Q: What does PBEsol give for akimotoite (MgSiO₃) [R3̄] (-3% isotropic strain within the (0001) plane)?
A: The calculated band gap is 6.2 eV.
In the lab, unstrained MgSiO3 (enstatite, Pbca) shows a band gap of 8.8 eV (300 K, normal-incidence specular reflectance).

Task: estimate the BLYP result for ordered InGa₀.₅Al₀.₅S₃ [P6̄m2].
Answer: calculated band gap 0.3 eV